Calculated properties

## ordered Ga0.8Al0.2P (I-4, #82)
PBEsol results
transverse speed of sound in a polycrystal: 3.681 km/s
elastic Debye temperature: 446.8 K

## AlTlSSe (Pm, #6)
vdW-DF2 results
lowest optical phonon at the zone centre (negative if imaginary): 24.38 cm⁻¹